| compound | system | theory | remark | lowest principal value of the elastic dipole (positive if it expands the crystal) (charge -1, Fermi level at the valence band top) [eV] | middle principal value of the elastic dipole (positive if it expands the crystal) (charge -1, Fermi level at the valence band top) [eV] | highest principal value of the elastic dipole (positive if it expands the crystal) (charge -1, Fermi level at the valence band top) [eV] |
|---|---|---|---|---|---|---|
| monoclinic HfO2 | complex formed by Hf-site Al and Hf-site Sn, in its lowest form at each charge | HSE06 | not checked against measurements | -15.4 | -6.7 | 1.7 |